| formula | space group | case | theory | remark | result |
|---|---|---|---|---|---|
| manganese tantalum vanadium oxide (MnTaV2O8) | Cmmm, no. 65 | (010) surface plane, top layer 2 O, then MnTaV2O4 | r²SCAN | - | work function 5.44 eV |
| cubic NpPd3 (110) | - | top layer a half layer of Pd, then NpPd | r²SCAN | - | E_surf 1.57 J m-2 |
| takedaite (B2Ca3O6) | - | Be_{B}, in the growth that favours it most | r²SCAN with HSE06 band edges | further charges may be stable | ΔEf(q = +1) with the Fermi energy at the VBM 1.56 eV; ΔEf(q = 0) with the Fermi energy at the VBM 1.43 eV; ΔEf(q = -1) with the Fermi energy at the VBM 3.05 eV |
| iridium antimonide (IrSb2) | P21/c, no. 14 | (001) surface plane, top layer Sb, then Sb and Ir, from the bulk band edges | HSE06 | - | E_vac − E_CBM 4.01 eV |